## petedunnite (CaZnSi<sub>2</sub>O<sub>6</sub>) (C2/c)
r²SCAN results
calculated band-gap energy: 5.0 eV

## Tl<sub>2</sub>AgMoF<sub>6</sub> (Fm-3m)
r2SCAN+U results
heat of formation: -2.2 eV atom⁻¹

## FeCrF<sub>6</sub> (R-3)
HSE06 results
volume per atom: 13 Å^3/atom

## monoclinic As2Se3 (P21/c)
r2SCAN+D4 results
magnetic moment: 0.0 μB per atom

## Sc<sub>3</sub>TiVSi<sub>5</sub> (Ama2)
PBE results
crystallographic density D<sub>x</sub>: 3.79 g/cm³
decomposition energy ΔE<sub>d</sub> (compound minus competing phases): 66 meV/atom
E<sub>coh</sub> per atom: 5.29 eV atom⁻¹
density of states at the Fermi level: 0.52 per eV per atom

## TlCu2FeS3 (Pma2)
r²SCAN results
decomposition energy ΔE<sub>d</sub> (compound minus competing phases): 47 meV/atom

## BaMn2Sb2 (I4/mmm)
r²SCAN results
heat of formation: -0.7 eV atom⁻¹

## Cr<sub>2</sub>Pt<sub>5</sub>Al (P4/mmm)
PBE results
volume per atom: 15 Å^3/atom

## Cr<sub>2</sub>S<sub>3</sub> (R-3c)
r²SCAN results
crystallographic density D<sub>x</sub>: 3.89 g/cm³
E<sub>coh</sub> per atom: 4.20 eV atom⁻¹
observed: Cr2S3 (phase not stated): cohesive energy 4.05 eV per atom (heats of formation); Cr2S3 (rhombohedral, R-3): density 3.77 g/cm³

## Li<sub>4</sub>SiO<sub>4</sub> (P-43n)
HSE06 results
heat of formation: -2.4 eV atom⁻¹
observed: Li4SiO4 (P21/m): formation enthalpy -2.683 eV/atom (298 K)

## wurtzite GaN
DD-r2SCANH with spin-orbit coupling results
DD-r²SCANH direct–fundamental gap difference E<sub>g</sub>,dir − E<sub>g</sub>: 0.00 eV

## K<sub>2</sub>GeTeO<sub>6</sub> (R3)
r2SCANh results
heat of formation: -1.6 eV atom⁻¹

## BaHgSe<sub>2</sub> (Pbcm)
r2SCAN+rVV10 results
crystallographic density D<sub>x</sub>: 6.75 g/cm³
E<sub>coh</sub> per atom: 3.41 eV atom⁻¹

## MnP<sub>2</sub>O<sub>6</sub> (C2)
PBE results
crystallographic density D<sub>x</sub>: 1.72 g/cm³
decomposition energy ΔE<sub>d</sub> (compound minus competing phases): 28 meV/atom
E<sub>coh</sub> per atom: 5.26 eV atom⁻¹
observed: MnP2O6 (amorphous): density 2.92 g/cm³ (melt-quenched glass)

## BiUTe (P4/nmm)
r2SCAN+rVV10 results
volume per atom: 31 Å^3/atom

## Mn<sub>3</sub>Fe<sub>4</sub>Pd<sub>8</sub>Al<sub>9</sub> (P4/mmm)
r²SCAN results
maximum local magnetic moment: 4.19 μ_B
volume magnetization μ<sub>0M</sub>: 0.17 T
Fermi-level spin polarization magnitude: 9 %
min(E<sub>non</sub>-FM) − E<sub>FM</sub>: -89 meV per magnetic atom